Computed values

* InGaZnO₄ (amorphous), O atom (bonded to 1 In, 1 Ga and 2 Zn at 1.99 to 2.23 Å), no defects, quench #7: HSE06 on r2SCAN geometries (remark: such values missed their lab check; a learned potential made the glass) C_Q (e²qQ/h) of ¹⁷O 1.71 MHz